First-principles data

Ag$_{16}$Cd$_7$PdGe$_8$S$_{32}$ [No. 1], no spin
functional: r2SCANh
atomic volume: 22.7 A^3/atom